[PBEsol ΔSCF on r²SCAN+rVV10 geometries] W(110) (clean surface), surface W atom (bonded to H and 10 W; level with the adsorbate-free surface's top heavy atom; one of 2 alike) beside the adsorbed product of the step EtSH → SEt* + H* (EtSH dissociates at a bond to H), adsorbed at an areal density of 0.88/nm² (remark: its lab check passed, but had no case like this; the product may have lower forms): W 4f7/2 core-level binding energy relative to EF (calibrated against one experimental peak) = 31.20 eV, ΔBE(W 4f7/2) vs. the substrate peak = -0.20 eV